Simulation summary

| formula | symmetry | method | result |
|---|---|---|---|
| Zr3Au4Ge2 | P-62m | r2SCAN meta-GGA | interband ε2 (3 eV) 19; interband ε2 (5 eV) 11 |
| ZrTi2 | No. 63 | r2SCAN meta-GGA | electrons per atom (filled shells, Zr 4d) 3.3; band centre from the Fermi level (filled shells, Zr 4d) -1.59 eV; electrons per atom (filled shells, Ti 3d) 2.9; band centre from the Fermi level (filled shells, Ti 3d) -1.27 eV |
| SrGaN | No. 129 | r2SCAN meta-GGA | states at the Fermi level 0.17 per eV per atom |
| La3PtAu2 | No. 71 | r2SCAN meta-GGA | states at the Fermi level 0.61 per eV per atom |